Computed values

Compound  Symmetry  Case  Functional  Result
ordered Rb2Se0.5Te0.5  R-3m, #166  -  r²SCAN  formation energy from the elements -1.23 eV/atom
In2VO5  Cmcm, #63  (001) surface plane, 15.4 Å slab  HSE06  computed band gap E_g 2.06 eV